Simulation summary

formula & space group & case & method & result \\
\hline
FeAlF₆ & R3̄, No. 148 & - & r2SCAN+U & phonon cutoff frequency 743 cm⁻¹; highest zone-center longitudinal optical phonon frequency 743 cm⁻¹; phonon band center 341 cm⁻¹; Debye characteristic temperature from the first moment of the phonon spectrum 655 K; width of the widest forbidden frequency range between phonon bands 31 cm⁻¹; zero-point energy 63.5 meV per atom \\
LiInSiO₄ olivine & - & hole-type charge carriers & r2SCAN with spin–orbit coupling & thermoelectric power (TEP) at 300 K with doping of 1e+18 per cubic centimetre 741 μV/K; thermoelectric power (TEP) at 300 K with doping of 1e+19 per cubic centimetre 543 μV/K; thermoelectric power (TEP) at 300 K with doping of 1e+20 per cubic centimetre 346 μV/K; thermoelectric power (TEP) at 300 K with doping of 1e+21 per cubic centimetre 158 μV/K \\